Q: What does RPBE give for Fe2Ga (113) in P4/mmm, tetragonal?
A: The adsorption energy of O by RPBE is -0.34 eV.

Task: estimate the r²SCAN+rVV10 result for CsInB2N2 in P-6m2 (no spin).
Answer: density 3.64 g/cm³, cohesive energy 5.23 eV/atom and states at Fermi level 0.346 per eV per atom

Q: What does PBE0 give for CaPbLu7Al7O24 in P1, triclinic?
A: The energy of formation is -3.19 eV per atom.

Q: What does r²SCAN give for Ag3Po2 in Pmma, orthorhombic?
A: The volume is 26.2 Å³ per atom.

Q: What does r²SCAN give for MnFe3N5 in P3m1, trigonal?
A: The density is 5.37 g/cm³, the energy above competing phases is 253 meV/atom, the cohesive energy is 4.55 eV/atom and the states at Fermi level is 0.39 per eV per atom.

Q: What does r²SCAN+rVV10 give for Th3N3BrF2 (0001) in R-3m, rhombohedral?
A: The surface energy is 0.16 J/m².

Task: estimate the r²SCAN result for Hf2Zr4Pb3C4 in P-6m2.
Answer: density 10.04 g/cm³, cohesive energy 6.52 eV/atom and states at Fermi level 0.243 per eV per atom

Task: estimate the r²SCAN result for melilite-type Y2Be2SiO7.
Answer: energy of formation -3.45 eV per atom

Task: estimate the r²SCAN result for GdRu2Si in Cmcm, orthorhombic.
Answer: energy of formation -0.64 eV per atom

Q: What does r²SCAN give for CaPd2Ga2 (110) in Fddd, orthorhombic?
A: The work function is 3.59 eV.

Q: What does r²SCAN+rVV10 give for LiAgCdSiS4 in I-4, tetragonal?
A: The volume is 21.4 Å³ per atom.

Q: What does RPBE give for Au2Ir3Te9 (001) in Cmcm, orthorhombic?
A: The adsorption energy of CO by RPBE is -0.01 eV.